DFT results

LDA gives the copper titanium fluoride CuTiF<sub>6</sub> in Fm-3m an electronic density of states near the Fermi level (within about 0.2 eV) of 0.440 states/eV per atom, a near-E<sub>F</sub> spin polarization of -100 % and a largest single-site spin moment (m<sub>max</sub>) of 0.771 μB.
rSCAN predicts that MnOsSi4 in P4/mmm has an electronic density of states near the Fermi level (within about 0.2 eV) of 0.363 states/eV per atom.
HSE06 predicts that Ag in Fm-3m (-0.75% biaxial strain in the (110) plane) has an electronic density of states near the Fermi level (within about 0.2 eV) of 0.232 states/eV per atom and an avg. Fermi velocity v<sub>F</sub> of 16.27 10⁵ m/s.
rSCAN predicts that Nb<sub>4</sub>AlSiC<sub>2</sub> in P-6m2 has an electronic density of states near the Fermi level (within about 0.2 eV) of 0.321 states/eV per atom.